{"formula": "B2 ScRu", "sg": "Pm-3m", "case": "r2SCAN structure", "xc": "r²SCAN + Boltzmann transport with a constant mean free path", "remark": "this method missed its lab check", "apparent carrier conc. n_Hall at 295 K (from magnitude of avg. RH) [×10²² cm⁻³]": 6.90, "μH(295 K) per nm of mean free path [cm2/V·s]": 1.39}
{"formula": "the gas-phase reaction V(SiMe3)4 → V(SiMe3)3 + SiMe3", "xc": "PBE0-D3(BJ)", "remark": "not checked against measurements", "bond dissociation enthalpy (BDE) at 298 K [kJ/mol]": 159.1, "reaction entropy ΔSr (298 K, 1 bar) [J/(mol K)]": 165}
{"formula": "zinc-blende SiGe", "sg": "No. 216", "case": "Y substituting for Si, an ordered alloy, net spin 1 μB at charge 0 and 0 μB at charge -1", "xc": "DD-r²SCAN", "remark": "such values missed their lab check", "energy released on relaxing charge state 0 from the equilibrium geometry of charge state -1 to its own [eV]": 0.19, "dimensionless Huang–Rhys coupling constant S for the defect relaxing in charge state 0 from its charge -1 geometry": 25, "effective phonon frequency ħΩ for charge state 0 in the 0/-1 configuration coordinate diagram [meV]": 7, "energy released on relaxing charge state -1 from the equilibrium geometry of charge state 0 to its own [eV]": 0.13, "dimensionless Huang–Rhys coupling constant S for the defect relaxing in charge state -1 from its charge 0 geometry": 13, "effective phonon frequency ħΩ for charge state -1 in the 0/-1 configuration coordinate diagram [meV]": 10}
{"formula": "SiO2 on Si(001)", "case": "O atom (bonded to 2 Si at 1.63 to 1.65 Å with an angle of 136°; 2.8 Å from the defect's centre; 1.9 Å into the amorphous SiO2 from the interface) at a Si dangling bond (backed by three O) with added SH (charge 0; 3.3 Å into the amorphous SiO2 from the interface) in a stack", "xc": "HSE06 ΔSCF", "remark": "atoms' shifts narrowly missed their lab check; one small model of the interface", "O 1s BE shift vs. the same atom without the defect [eV]": 0.19}
{"formula": "gaseous WCp2H2", "case": "name: bis(cyclopentadienyl)dihydridotungsten", "xc": "ωB97M-V//ωB97X-D3(BJ)", "energy change on structural relaxation of the cation after vertical ionization [eV]": -0.18}
{"formula": "3C-SiC", "sg": "No. 216", "case": "Nb substituting for Si, charge +1, no free-carrier scattering", "xc": "HSE06 (partly with r²SCAN force constants) + T-matrix and Boltzmann transport", "remark": "the same calculation in r2SCAN missed its lab check on dopants that give free carriers; the defect's scattering is probably a little low; may not be converged in the phonon mesh; from a small supercell, whose images affect the defect strongly", "defect concentration for a 10% reduction in lattice thermal conductivity at 300 K [cm^-3]": 2e+18, "defect concentration for a 50% reduction in lattice thermal conductivity at 300 K [cm^-3]": 5.1e+19}
{"formula": "Ge-for-Sn substitution in a freestanding monolayer of SnO", "xc": "r²SCAN+rVV10", "remark": "one charge is never the lowest in HSE06 (negative U); an unsure charge correction; such values missed their lab check", "(+2/+1) double donor level above the valence band [eV]": 0.20, "(+2/+1) double donor level below the conduction band [eV]": 3.22, "(+2/+1) transition level referenced to vacuum [eV]": -5.65}
{"formula": "interstitial O in amorphous In-Zn oxide (In:Zn = 1:2)", "case": "at a site where it rests at charge 0 as a peroxide ion, with O bonded to Zn at 2.00 Å, Zn at 2.07 Å, In at 2.24 Å, and O bonded to In at 2.19 Å, In at 2.51 Å", "xc": "HSE", "remark": "a learned potential made the glass; not checked against measurements, and a related check on crystals missed; a single hole may be bound too weakly; one site in one model; a lower form of another sort isn't counted", "(0/−1) acceptor level below the conduction band [eV]": 0.01, "(−1/−2) double acceptor level below the conduction band [eV]": 1.48, "acceptor ionization energy (0/−1) [eV]": 2.13, "(−1/−2) double acceptor level above the valence band [eV]": 0.66}
{"formula": "amorphous InGaZnO4 (cooled at 270 K/ps)", "case": "Zn atom (neighbours O at 1.89, 1.97 and 1.99 Å; H at 1.66 Å; nearest metal Zn at 2.84 Å; 1.66 Å from the defect) at an O vacancy holding one H (charge +1; as H on metal; the missing O was bonded to 2 In and 2 Zn; nearest metals Zn at 1.8 Å, Zn at 1.8 Å, In at 2.6 Å, In at 2.7 Å and Ga at 2.8 Å)", "xc": "r²SCAN ΔSCF", "remark": "not checked against measurements; a learned potential made the glass; without the cell's charged background, about 0.2 eV higher per unit of positive charge", "Zn 2p chemical shift in binding energy, referenced to the average of all Zn sites in the defect-free film [eV]": -0.16}
{"formula": "pair of neutral Y and Mo atoms in vacuum", "case": "lowest electronic state found, spin-unrestricted", "xc": "scalar-relativistic r²SCAN", "2M_S at R = 0.3 Å": 1, "2M_S at R = 0.4 Å": 1, "2M_S at R = 0.45 Å": 1, "2M_S at R = 0.5 Å": 1, "2M_S at R = 0.6 Å": 1, "2M_S at R = 0.7 Å": 1}
{"formula": "Na-doped rocksalt Zn0.67Mg0.33O with 4.17% cation substitution and charge-compensating vacancies on 2.08% of the oxygen sites", "case": "stress-free, one quasi-random Zn30Mg16Na2O47 cell", "xc": "HSE06 on r²SCAN+rVV10 geometries", "remark": "the same calculation in r2SCAN+rVV10 missed its lab check", "ΔE relative to wurtzite [meV per formula unit]": 83.4}
{"formula": "the gas-phase reaction HN(CH3)2 + SiH(OSiH3)3 → H2 + Si(OSiH3)3(N(CH3)2)", "case": "second reactant: a molecular model of a hydride; surface modeled: silica", "xc": "ωB97X-D3(BJ)", "H-H distance (new bond in the first product) [Å]": 0.76, "H-H Mayer bond order (new bond in the first product)": 1.00, "length of the newly formed Si–N bond in the second product [Å]": 1.69, "Mayer bond order of the second product's new silicon–nitrogen bond": 1.21, "Hirshfeld charge of the reaction-site Si atom in the second product [e]": 0.57}
{"formula": "the reaction SiH2F2* → SiHF2* + H* on Si-terminated IrSi(011) (axes b < a < c)", "xc": "harmonic transition-state theory on optB88-vdW//rev-vdW-DF2", "remark": "the same calculation in rev-vdW-DF2 missed its lab check on barriers; the path may rise further; only an estimate, as no saddle converged; further bonds break past the saddle", "log₁₀ of the forward rate constant kf (s⁻¹) at 200 °C": 10.5, "log₁₀ of the forward rate constant kf (s⁻¹) at 300 °C": 10.7, "log₁₀ of the forward rate constant kf (s⁻¹) at 400 °C": 10.9, "log10 of the site-normalized backward rate constant in s⁻¹ at unit coverages, 300 °C": 0.2, "log10 of the reactive sticking probability at 300 °C": -1.8}
{"formula": "the reaction SiClCH3* → SiCH3* + Cl* on Ni(111)", "xc": "r²SCAN+rVV10//rev-vdW-DF2", "remark": "the same calculation in rev-vdW-DF2 missed its lab check", "activation energy from the adsorbed reactant [eV]": 0.13}
{"formula": "one Cr atom on unsupported perfect graphene", "xc": "r²SCAN+rVV10", "remark": "not checked against measurements; assumes that the spin changes freely", "energy barrier for passing through the monolayer from the landing site [eV]": 7.92}
{"formula": "cubic Ta", "sg": "No. 229", "case": "in shear on (123) along [11-1], other stresses relaxed", "xc": "r²SCAN", "bond length d of the most stretched Ta–Ta pair at a shear strain of 0% [Å]": 3.303, "bond length d of the most stretched Ta–Ta pair at a shear strain of 1.4% [Å]": 3.319, "bond length d of the most stretched Ta–Ta pair at a shear strain of 3.5% [Å]": 3.344, "bond length d of the most stretched Ta–Ta pair at a shear strain of 7% [Å]": 3.386, "bond length d of the most stretched Ta–Ta pair at a shear strain of 8.8% [Å]": 3.407, "bond length d of the most stretched Ta–Ta pair at a shear strain of 9.6% [Å]": 3.417}